- Ga32Al15SbO72 (P3): HSE06 hybrid DFT bandgap calculated with spin–orbit coupling (SOC) 2.61 eV
- CsNaTe (P4/nmm): HSE06+D3 theoretical band gap 3.1 eV
- Ni5Co2(31-2) surface (C2/c): r2SCAN meta-GGA work function φ 4.8 eV
- Rb2SrSe2O6 (R-3m): r2SCAN+rVV10 ΔHf -1.8 eV atom⁻¹
- Pt2RbS3 (R-3m), neutral missing Pt atom (VPt), platinum-rich environment: r2SCAN meta-GGA defect formation enthalpy ΔHf 2.7 eV
- Be15VO16 (P1): r2SCAN meta-GGA (remark: the magnetic order is undecided) maximum local magnetic moment 2.02 μB, Js 0.15 T, energy of the lowest non-ferromagnetic order relative to the ferromagnetic state 0.0 meV per magnetic atom
- SnMn7Cu8O16 (P-1): r2SCAN+U mass density 5.52 g/cc, energy relative to competing phases 32 meV per atom, density of states at the Fermi level 0.11 per eV per atom
- VCaO2(10-14) surface (R-3m): r2SCAN+U (remark: with the H2O split) H2O adsorption energy at a metal or metalloid cation site -1.04 eV, adsorption energy difference (H2O minus NH3) at a metal or metalloid cation site -0.36 eV
- orthorhombic BiSbSe3 (Pnma): HSE06 hybrid DFT theoretical lowest direct bandgap 1.45 eV
- LiW11Mo4 (Pm), no spin: r2SCAN meta-GGA ΔHf 0.1 eV atom⁻¹
- PtNiLa3(201) surface (P2_1/m), spin polarization neglected: r2SCAN meta-GGA work function φ 2.4 eV
- VIn3O6(21-34) surface (R-3): r2SCAN meta-GGA surface energy per unit area 1.1 J/m^2
- BiTlTe2 (R-3m): r2SCAN+rVV10 ΔHf -0.3 eV atom⁻¹
- TmPt3Si2 (C2/m), (11-3) surface: r2SCAN meta-GGA surface energy per unit area 1.3 J/m^2
- Ag3GdBr6 (C2): HSE06 hybrid DFT theoretical band gap 3.3 eV
- Th3Ni3As4 (I-43d), (310) surface, no spin: r2SCAN meta-GGA (remark: may be polar) surface energy per unit area 1.5 J/m^2
- Ag3BiSe4 (I-42m), (102) surface: r2SCAN+rVV10 surface energy per unit area 0.4 J/m^2
- BaTm2Te4 (Pnma): r2SCAN+rVV10 mass density 6.79 g/cc, energy relative to competing phases -42 meV per atom
- ReW7Y16O48 (P1): r2SCAN meta-GGA (remark: the magnetic order is undecided) net spin moment 0.0 μB per atom
- AlCuTe2 (I-42d): r2SCAN+rVV10 mass density 5.30 g/cc, energy relative to competing phases -33 meV per atom, crystal binding energy relative to isolated atoms 3.60 eV atom⁻¹; vs expt.: density = 5.5 g/cm³ (chalcopyrite)
- Sn2Ga3Fe5 (Cmcm): r2SCAN meta-GGA bulk modulus B 96 GPa
- InB3O6(10-10) surface (R3): r2SCAN meta-GGA surface energy per unit area 0.7 J/m^2
- Ni5Si3 (P63/mcm), interstitial He: r2SCAN meta-GGA binding energy for single-He insertion -2.70 eV, ΔV on adding one He atom 9.2 Å3, ΔM_tot of the cell on adding one He atom 0.00 μB
- SnZr4C2 (Cmcm): r2SCAN meta-GGA net spin moment 0.0 μB per atom